Calculated properties

Formula	Symmetry	System	Theory	Remark	Result	measured
W2MoSi6	C222	neutral Mo vacancy, 36-atom cell	DFT (PBE)	-	mean outward shift of the defect site's first shell of neighbours -0.076 Å; largest shift of a host atom 0.120 Å	-
InGaPSb	P3m1	neutral P vacancy, 36-atom cell, from the pure elements	MACE-MPA-0 (machine-learned potential)	-	defect formation energy 0.88 eV	-
Al2PAs	R3m	Bi(As), substitution level 1/13	HSE06 hybrid DFT	-	computed widest gap near the Fermi level 1.867 eV; computed gap between filled and empty levels 1.867 eV	-
ScGa2Al3N6	Cm	-	r2SCAN meta-GGA	doubtful: it includes the strain energy of another functional's geometry	energy of mixing from GaAlN2 and ScAlN2 in the R3m structure 12.44 meV/atom	-
La2AlGaO6	R-3	-	PBE+D3	-	volume 11.6 Å³ per atom	-
PdNiGeSi	Pmc2_1	(0 1 0)-oriented surface, 17.7 Å slab	DFT-LDA	-	mean distance to the nearest neighbour 2.332 Å; distance between the film's outermost nuclei 16.35 Å; shortest distance between two atoms 2.295 Å	-
AuIn4	C2/m	(1 0 0)-oriented surface, 12.1 Å slab	DFT (PBEsol)	-	work function 4.12 eV	-
cubic SrTiO3	Pm-3m	neutral H interstitial, 40-atom cell, from the pure elements	revPBE	doubtful: it includes the strain energy of another functional's geometry	defect formation energy 3.58 eV	-
HfZrCN	R3m	(11-20)-oriented surface, 6.5 Å slab	DFT (PBE)	-	work function 3.30 eV	-
ScCdInO4	R3m	(11-20)-oriented surface, 8.7 Å slab	MACE-MPA-0 (machine-learned potential)	-	surface energy 0.93 J/m²	-
zinc-blende GaN	-	(1 1 0)-oriented surface, 8.0 Å slab	DFT (PBE)	-	surface energy 1.71 J/m²	-
PtS2	P-3m1	sheet, number of layers: 3	DFT-LDA	-	cleavage energy 0.33 J/m²	-
La2Pd2Cd	P4/mbm	(101) surface, 5.3 Å film	r2SCAN+rVV10	doubtful: it includes the strain energy of another functional's geometry	surface energy 1.26 J/m²	-
Ge2SSe	P21/m	-	PET-OMAD-S (machine-learned potential)	doubtful: it includes the strain energy of another functional's geometry	energy of formation -0.24 eV per atom	-
CaCl2	Fm-3m	(1 1 0)-oriented surface, 9.4 Å slab	HSEsol	-	computed smallest direct gap 5.808 eV	bulk CaCl2 (Pnnm): band gap 10.5 eV (single crystal, XPS and quantum yield)
ZrTiN	Cmmm	Se(N) (next to 4 Ti and 2 Zr), substitution level 1/8	r2SCAN meta-GGA	-	density of states within about 0.4 eV of the Fermi level 0.497 states/eV per atom	-